DFT results

According to r²SCAN, a (01-1) slab of triclinic Na4VO4 (P-1, no. 2) has a specific surface energy of 0.51 J m-2.
At the r²SCAN level, a (100) slab of cubic Ca3InN (Pm-3m, no. 221) shows a specific surface energy of 0.68 J m-2.
At the r²SCAN+D4 level, the (001) surface of P4S10 (P-1) shows a specific surface energy of 0.10 J m-2.
According to r²SCAN, a (310) slab of half-Heusler ThRhSb has a specific surface energy of 1.23 J m-2.
According to r²SCAN+U, the (101) surface of MnF4 (I41/a) has a specific surface energy of 0.24 J m-2.
At the r²SCAN level, a (221) slab of auricupride (Cu3Au) shows a specific surface energy of 1.48 J m-2.
At the PBEsol level, the (103) surface of CeCrN2 (Pnma) shows a specific surface energy of 1.50 J m-2.
At the r²SCAN+rVV10 level, a (01-15) slab of rhombohedral Pb3SnTe4 (R-3m, no. 166) shows a specific surface energy of 0.38 J m-2.
At the r²SCAN+rVV10 level, a (010) slab of crystalline pyrazine (C4H4N2) shows a specific surface energy of 0.14 J m-2.
According to PBEsol, a (101) slab of monoclinic HfZrC (C2/m, no. 12) has a specific surface energy of 1.99 J m-2.
According to r²SCAN+rVV10, a (201) slab of monoclinic P (C2/m, no. 12) has a specific surface energy of 0.16 J m-2.
According to r²SCAN+rVV10, the (100) surface of Sb2Se2S (Pnma) has a specific surface energy of 0.20 J m-2.
At the r²SCAN+rVV10 level, the (010) surface of MoGa2 (Cmcm) shows a specific surface energy of 1.67 J m-2.
According to r²SCAN, a (110) slab of tetragonal La3Ni2B2N3 (I4/mmm, no. 139) (spin-restricted) has a specific surface energy of 1.07 J m-2.
At the r²SCAN level, a (211) slab of tetragonal Fe13Co3 (P4/mmm, no. 123) shows a specific surface energy of 2.74 J m-2.
According to r²SCAN, a (103) slab of tetragonal Re2Be (I4/mcm, no. 140) has a specific surface energy of 4.03 J m-2.
At the r²SCAN level, a (103) slab of tetragonal CaNi2SnAs (I4mm, no. 107) (spin-restricted) shows a specific surface energy of 0.72 J m-2.
At the r²SCAN level, a (101) slab of tetragonal Fe4Ni (I4/m, no. 87) shows a specific surface energy of 2.60 J m-2.
According to r²SCAN, a (0001) slab of trigonal Y3C2 (P-3m1, no. 164) has a specific surface energy of 0.56 J m-2.
At the r²SCAN level, the (100) surface of MgAl4O7 (C2/c) shows a specific surface energy of 0.69 J m-2.
At the r²SCAN level, a (114) slab of tetragonal Ti2NbAl5 (I4/mmm, no. 139) shows a specific surface energy of 1.60 J m-2.
At the r²SCAN level, a (103) slab of tetragonal CuCr2O4 (I41/amd, no. 141) (remark: may be polar) shows a specific surface energy of 1.41 J m-2.
According to r²SCAN, the (331) surface of Co2TiGe (Fm-3m) has a specific surface energy of 2.40 J m-2.
At the r²SCAN level, a (101) slab of triclinic Hf15SiO32 (P1, no. 1) shows a specific surface energy of 1.26 J m-2.